formula	space group	case	theory	remark	net magnetic moment μ [μ_B/atom]	measured
alpha-Co	#194	-	rSCAN	-	1.72	saturation moment per atom 1.7 μB (hcp)
Fe7Al	Fm-3m	-	r2SCAN	-	2.34	-
TiMoVO6	#163	fixed TiMoTaO6 cell	HSE06	-	0.33	-
K2OsBr6	Fm-3m	+2% uniaxial strain along [111]	MN15-L	-	0.22	-
YCr2AlO6	#146	R3-ordered, unlike-pair fraction 12%	r2SCAN	not the ground state	0.60	-
NiTa2Cl12	#2	under uniaxial strain of -3.6% in the [100] direction	HSE06	-	0.13	-
Mn4PtPdNi2	#65	under 10 GPa	PBEsol	-	0.95	-
CoPtNi6	P-6m2	-	PBEsol	-	0.74	-